DFT results

SrPb₃S₄ in Cmmm, no. 65
functional: r2SCAN shifted to the HSE06 gap with spin–orbit coupling
refractive index at 589 nm (along a): 3.78
refractive index at 589 nm (along b): 3.90
refractive index at 589 nm (along c): 3.80

Rb₂KIF₆ in P1̄, no. 2
functional: r2SCAN shifted to the HSE06 gap
refractive index at 589 nm (at 22° from c): 1.44
refractive index at 589 nm (nearly perpendicular to the ac plane): 1.60
refractive index at 589 nm (at 35° from a): 1.60